Computed values

F4K2O2Ru in C2/m
functional: vdW-DF3-opt2
theoretical band-gap energy: 1.22 eV

C6H7N3OS in P2_1/c, external pressure of 2 GPa
functional: rVV10
theoretical band-gap energy: 2.07 eV